Computed values

compound  space group  case  functional  remark  result
Ta3AlC2 MAX phase  -  -  vdW-DF3-opt1  -  density of states within about 0.4 eV of the Fermi level 0.199 states/eV per atom
MgPb2Se3(10-10) surface  P-3m1, No. 164  3.6 Å slab  HSE12  -  calculated band gap 1.76 eV
AgCu3(110) surface  Imma, No. 74  7.9 Å slab  HSE06  -  density of states within about 0.2 eV of the Fermi level 0.237 states/eV per atom
GaAlNP  Pmc21  (110) surface, 12.1 Å film  PBEsol  -  ionization energy 5.27 eV
Mg3Cd4S6Se  Cm, No. 8  V_Cd[0] center (site 4 of 4), supercell size: 28 atoms  r2SCAN  -  net spin moment of the cell 2 μB; largest spin moment on one atom 0.437 μB
HfMoO4  I41/amd  -  PBEsol  -  largest spin moment on one atom 1.381 μB
CoPtNi3(110) surface  I4mm, No. 107  3.6 Å slab  PBEsol  -  surface energy 2.49 J/m2
Cd2Hg2ZnSe5  I-4m2, No. 119  S_Se center (next to 2 Cd and 2 Zn), 20% S substitution  HISS  -  calculated widest gap near the Fermi level 1.169 eV; calculated gap between filled and empty levels 1.169 eV
WFe2Al(110) surface  P4/mmm, No. 123  16.1 Å slab  HSEsol  -  calculated band gap 0.00 eV
Cd4HgZn3Se8  P3m1, No. 156  V_Cd[0] center (site 4 of 4), supercell size: 48 atoms  LDA  doubtful  net spin moment of the cell 0.188 μB; largest spin moment on one atom 0.045 μB
Cd2Zn2S3Te  P3m1, No. 156  Se_Te center (next to 1 Cd and 3 Zn), 1 of 6 replaced  vdW-DF  doubtful: it includes the strain energy of another functional's geometry  substitution energy -0.75 eV
Sc4InGa3N8  P3m1, No. 156  V_N[0] center (site 7 of 8), 48-atom supercell, referenced to the pure elements  PBEsol  -  formation energy 3.10 eV
IrRh2(001) surface  I41/amd, No. 141  17.1 Å slab  HSE06  -  calculated band gap 0.00 eV
La2Ni2Zn(100) surface  Immm, No. 71  8.6 Å slab  HSE06  -  work function 2.85 eV
V15Ru  Pm-3m, No. 221  B_i[0] center, supercell size: 32 atoms  PBEsol  -  density of states within about 0.4 eV of the Fermi level 1.251 states/eV per atom
Y2TeSe(110) surface  P4mm, No. 99  11.6 Å slab  LDA+SOC  -  density of states within about 0.2 eV of the Fermi level 0.637 states/eV per atom